## tetragonal (P42/nmc) Hf0.5Zr0.5O2 with Pr on 18.8% of the cation sites and compensating vacancies on 4.69% of the O sites, stress-free, one quasi-random Hf13Zr13Pr6O61 cell
r2SCAN+rVV10 results
remark: this method missed its lab check; the tetragonal cell is distorted, and is tetragonal only on average; the cell is held, and may deform if free; nearer to cubic than to tetragonal
ε$_r$^S (static, mean): 31.6
lowest principal static dielectric constant at constant strain: 26.9
ε$_2$^S (static, ε$_1$^S ≤ ε$_2$^S ≤ ε$_3$^S, principal values): 30.8
largest principal static dielectric constant at fixed strain: 37.1